| crystal | symmetry | system | theory | remark | result |
|---|---|---|---|---|---|
| Al vacancy on Al-terminated θ-CuAl2(110) | - | top atoms shifted to the lowest form found in the cut's own cell | r2SCAN + transition-state theory with r2SCAN vibrations | this method missed its lab check on pure metals' adatoms; the path runs obliquely to this direction | log10 of the defect's own diffusion coefficient in cm²/s at 300 °C (along [1-11]) -8.7; log10 of the surface mass-transport diffusivity δD in cm³/s at 100 °C (along [1-11], stoichiometric crystal) -26.7; log10 of the surface mass-transport diffusivity δD in cm³/s at 300 °C (along [1-11], stoichiometric crystal) -21.1; log10 of the surface mass-transport diffusivity δD in cm³/s at 400 °C (along [1-11], stoichiometric crystal) -19.5 |
| a-SiO2 with a surface OH coverage of 4.1 per nm² | - | reaction O-H* + Hf(NMe2)4 → O-Hf(NMe2)3* + HNMe2 (Hf(NMe2)4 = tetrakis(dimethylamido)hafnium) at a full inhibitor layer of butyltrihydroxysilane (bound by Si(nBu)(OH)3 + H* → SiC4H11O2* + H2O; 2.8 per nm²), less one molecule per cell,, 1.45 nm² cell, gas at 10 Pa | transition-state theory on optB88-vdW//r2SCAN+rVV10 | not checked against measurements; one patch of a glass that a learned potential made; the slab has a lower form; with estimated vibrations | Arrhenius activation energy of desorption of the gaseous product (250 °C) 0.74 eV; log10 of the rate constant of desorption of the gaseous product in s⁻¹ (250 °C) 9.7 |
| CuAu-I ordered GaInAs2 | P-4m2, #115 | hydrogen at an interstitial site, In and Ga in alternate (001) planes (the real alloy is mostly random), charge +1 | r2SCAN meta-GGA | - | Bader charge of As (one atom 3.5 Å from the defect's centre) -0.69 e; Bader charge of As (mean over 2 atoms 4.1 Å from the defect's centre) -0.69 e; Bader charge of In (mean over 2 atoms 4.2 Å from the defect's centre) 0.71 e; Bader charge of As (mean over 2 atoms 4.3 Å from the defect's centre) -0.69 e; Bader charge of Ga (one atom 4.4 Å from the defect's centre) 0.69 e |
| H-covered Si(001)-2×1, with its top layer of Ge | - | reaction H* + H* → H2(g) (recombinative desorption) at the two atoms of one dimer (Ge-H and Ge-H), 2.36 nm² cell | RPBE//r2SCAN+rVV10 | r2SCAN+rVV10 missed its lab check on barriers | activation barrier 2.09 eV; reverse barrier (from the adsorbed products) 1.06 eV |
| substrate-free ZrO2 film 8 cation layers thick, cut parallel to the (100) plane of the tetragonal P42/nmc crystal | - | indexed on a 3.6 × 3.6 × 5.2 Å cell, at +3% biaxial strain, bare | r2SCAN+rVV10 | not checked against measurements; the film left that phase as it relaxed, and what it became depends on the search | effective coordination number in cation layer 1 (counted from the surface, mean of both faces) 5.3; effective coordination number in cation layer 2 (counted from the surface, mean of both faces) 6.2; effective coordination number in cation layer 3 (counted from the surface, mean of both faces) 5.9; effective coordination number in cation layer 4 (counted from the surface, mean of both faces) 6.0 |
| 3C-SiC (F-43m) with Te on 6.25% of the C sites (3.0×10²¹ cm⁻³) | - | periodic array of neutral dopants, at the undoped r2SCAN lattice, no spin-orbit coupling | TASK on r2SCAN geometries | the same calculation in HSE06 missed its lab check | calculated change in the band gap (undoped host with as many electrons in jellium) -0.166 eV; optical effective mass (undoped host with as many electrons in jellium) 0.426 m_e; unscreened plasma energy (undoped host with as many electrons in jellium) 4.43 eV |
| vacancy-compensated La-doped Pca2₁ HfO2, La on 6.25% of cation sites and vacancies on 1.56% of O sites | - | (111) film at 0% biaxial strain, one quasi-random Hf30La2O63 cell | r2SCAN meta-GGA | not checked against measurements | mean static permittivity (at fixed strain) 22.8; static permittivity normal to the film (at fixed strain) 23.0; mean optical permittivity 4.68; static permittivity along the long axis a (at fixed strain) 20.4; static permittivity along b (at fixed strain) 24.1; static permittivity along the polar axis c (at fixed strain) 23.9 |
| Si2N2O | Cmc21 | vacancy of N, net spin 0 μB at charge -1 and 1 μB at charge -2 | DD-r2SCAN | such values missed their lab check | relaxation energy (charge -1, from the geometry of charge -2) 1.01 eV; Huang Rhys factor (charge -1, from the geometry of charge -2) 16; effective phonon energy (charge -1, along the -1/-2 configuration coordinate) 54 meV; relaxation energy (charge -2, from the geometry of charge -1) 0.96 eV; Huang Rhys factor (charge -2, from the geometry of charge -1) 15; effective phonon energy (charge -2, along the -1/-2 configuration coordinate) 53 meV |
| single gas-phase pair of neutral Fe and Ir atoms | - | lowest electronic state found, relative to the separate atoms | scalar-relativistic CCSD(T) | not checked against measurements | interaction energy (0.3 Å apart) 10923.8 eV; interaction energy (0.35 Å apart) 7225.9 eV; interaction energy (0.9 Å apart) 235.2 eV |
| the reaction HCOOH* + F* → HCOO* + HF* on Mo(110) precovered with 7.1 F per nm² | - | 1.12 nm² cell | harmonic transition-state theory on r2SCAN+rVV10//rev-vdW-DF2 | the same calculation in rev-vdW-DF2 missed its lab check on clean surfaces' barriers; the layer rearranges into a higher form than its reference, and a lower one may exist; an adsorbed state may be short-lived | log10 of the backward rate constant in s⁻¹ (300 °C, per site at unit coverages) 12.6 |
| interstitial O in a stack of monoclinic ZrO2(010) between TiN(001) electrodes with 5.5 extra O per nm² | - | 2.4 Å inside the electrode from interface 1, 9.2×10¹³ per cm² | r2SCAN meta-GGA | one site in one model; the defect moves or rebonds away from this site | length of the O atom's shortest bond, to Ti 2.05 Å; Bader charge of the O atom -1.39 e |
| the aqueous reaction Si(OH)(CH3)2(OSi(OH)3) + HF → SiF(OH)(CH3)2 + Si(OH)4 | - | undissociated molecules at 1 mol/L in pure water, no explicit solvent | LC-ωPBE-D3(BJ)/SMD//B3LYP-D4 | checked against only a few measurements; the continuum hydrates HF too weakly | Gibbs energy of reaction at 25 °C -35.7 kJ/mol |